Simulation summary

When the removal of one surface atom as TaF5(g) on initially clean cubic TaN(100) with 7.8 nm⁻² of N replaced, each by 3 F (0.77 nm² surface cell) is calculated with r2SCAN+rVV10 (remark: not checked against measurements; a rebuilt layer, which a real surface needn't reach; an upper bound; r2SCAN+rVV10's magnetism here may be an artefact; the slab may be too thin; the starting surface has a lower form), the removal energy of the most easily removed site found, with surface species providing any ligands is 6.03 eV.

We ran r²SCAN on the 12 O atoms (those within 4 Å of the defect) at an O vacancy (charge 0; the missing O was bonded to 3 In and 1 Ga; nearest metals Ga at 1.8 Å, In at 2.0 Å, In at 2.0 Å, In at 2.8 Å and In at 3.6 Å) in a-In-Ga-O (cation ratio In:Ga = 1:2) (remark: not checked against measurements; a learned potential made the glass) and found that its mean initial-state chemical shift in O 1s binding energy with respect to the same sites in the defect-free host is 0.02 eV.

When In on Zn's site next to N on O's site in wurtzite ZnO (P63mc) (charge +1, spin 1/2, about C1 symmetry, nucleus: In with 3 O at 2.05 to 2.07 Å and 1 N at 2.07 Å, part of the defect, 2.07 Å from the atom with the most spin) is calculated with HSE06, the ¹¹⁵In nuclear quadrupole coupling constant is -162 MHz, the quadrupolar asymmetry parameter ηQ is 0.52, the ∫(ρ↑ − ρ↓) dV over the atom's Voronoi cell is -0.004 electrons, the integrated s spin density inside the atomic PAW sphere is -0.008 electrons, the PAW-sphere p spin population of the atom is -0.007 electrons and the d-orbital spin population in the atom's PAW sphere is 0.006 electrons.

We ran rev-vdW-DF2 on the band of the C-C stretch of CH3 bonded to C (mixed with the C-C stretch of CH2 bonded to C and Si; one mode per cell) at the reacting site after the step O-H* + Si(nPr)Cl3 → O-Si(nPr)Cl2* + HCl on a-SiO2 with 4.1 surface OH sites per nm² (cell area 1.5 nm²) (remark: not checked against measurements; one small patch, and a learned potential made the glass; the product may have lower forms) and found that its IR intensity per cell with the field normal to the surface is 0.0 km/mol.